First-principles data

Formula & Functional & Remark & Result \\
\hline
Zn$_{x}$Mg$_{1-x}$Se (x = 0.0625)/Zn$_{0.0625}$Cd$_{0.9375}$S$_{0.5625}$Se$_{0.4375}$ interface on InP(001) & HSE06 with spin–orbit coupling & - & conduction band step from Zn$_{0.0625}$Mg$_{0.9375}$Se to Zn$_{0.0625}$Cd$_{0.9375}$S$_{0.5625}$Se$_{0.4375}$ -1.139 eV; valence band step from Zn$_{0.0625}$Cd$_{0.9375}$S$_{0.5625}$Se$_{0.4375}$ to Zn$_{0.0625}$Mg$_{0.9375}$Se -0.507 eV; theoretical band gap of Zn$_{0.0625}$Mg$_{0.9375}$Se 3.398 eV; theoretical band gap of Zn$_{0.0625}$Cd$_{0.9375}$S$_{0.5625}$Se$_{0.4375}$ 1.753 eV \\
a-Hf$_{0.8}$Ba$_{0.2}$O$_{1.8}$/InP stack & r²SCAN with hybrid band edges & a learned potential made the glass; this method failed its lab check & conduction-edge offset (Hf$_{0.8}$Ba$_{0.2}$O$_{1.8}$ minus InP) 2.68 eV; valence-edge offset (barrier for holes from InP into Hf$_{0.8}$Ba$_{0.2}$O$_{1.8}$) 2.147 eV \\